DFT results

PET-MAD-S 1.6 (machine-learned potential) gives NbTaSc2N4 (space group R3m, rhombohedral) (m/n superlattice, m = 2, n = 2) a formation energy of -1.8 eV per atom.

BLYP gives CsCl-type RhMn a magnetic moment of 2.0 μB per atom.

optPBE-vdW predicts that NiAs-type ScTe (space group P63/mmc) has a volume of 26 Å³ per atom.

SCAN+rVV10 predicts that Zn2Ru3Cr (space group P4/mmm, tetragonal) has a magnetic moment of 0.4 μB per atom.

GGA-PBEsol predicts that SrNa2SeS (space group P3m1, trigonal) (m/n superlattice, m = 1, n = 1) has a highest zone-centre vibration of the computed cell of 214.8 cm⁻¹.

rSCAN predicts that KO (space group Cmce, orthorhombic) has an onset of strong absorption (10 per μm) of 3.784 eV, a reflectance at 589 nm of 6.057 %, a refractive index at 589 nm of 1.653, an extinction coefficient at 589 nm of 0.000, a refractive index at 193 nm of 1.879 and an extinction coefficient at 193 nm of 0.171.

GGA-PBEsol gives PdNiCuTa (space group Pmm2, orthorhombic) (m/n superlattice, m = 2, n = 2) a volume of 13 Å³ per atom.

r²SCAN predicts that InPdNiCoSb (space group Pmc2_1, orthorhombic) (m/n superlattice, m = 2, n = 2) (remark: doubtful) has a magnetic moment of 0.2 μB per atom.

r2SCAN+SOC predicts that InCdZn2Ca2Ba (space group R3m, rhombohedral) (m/n superlattice, m = 1, n = 1) (remark: doubtful: it includes the strain energy of another functional's geometry) has a formation energy of -0.3 eV per atom.

GGA-PBEsol predicts that HfZrO4 (space group I4_1/a, tetragonal) (remark: doubtful: a label or description may not fit the structure that was computed) has an onset of strong absorption (10 per μm) of 4.563 eV, a reflectance at 589 nm of 17.17 %, a refractive index at 589 nm of 2.415, an extinction coefficient at 589 nm of 0.000, a refractive index at 193 nm of 2.821 and an extinction coefficient at 193 nm of 1.097.

GGA-PBEsol gives Ti6O (space group P-31m, trigonal) a density of states within about 0.4 eV of the Fermi level of 0.896 states/eV per atom.

HSE06 gives AlSb (space group P42/mnm) a median energy of the optical transitions of 4.348 eV.

r²SCAN predicts that AlPdY2 (space group Amm2, orthorhombic) has a density of states within about 0.4 eV of the Fermi level of 0.858 states/eV per atom.

MACE-MPA-0 (machine-learned potential) predicts that RhTa6Sb (space group P-4m2, tetragonal) (m/n superlattice, m = 2, n = 2) has a bulk modulus of 254 GPa.

r²SCAN gives Mn2Mo2VTaGe2 (space group P-4m2, tetragonal) (m/n superlattice, m = 2, n = 2) (remark: doubtful: it includes the strain energy of another functional's geometry) a formation energy of -0.1 eV per atom.

EAM (force field) predicts that Pd3Cu3Co2 (space group Pmmm, orthorhombic) (m/n superlattice, m = 1, n = 1) (remark: doubtful: it relaxed to a cell whose proportions differ from the given one's by over 8%) has a shear modulus (Hill average) of 46.52 GPa, a Young's modulus (Hill average) of 126.3 GPa, a Poisson's ratio (Hill average) of 0.358, a longitudinal speed of sound in a polycrystal of 4.562 km/s, a transverse speed of sound in a polycrystal of 2.148 km/s and an elastic Debye temperature of 306.7 K.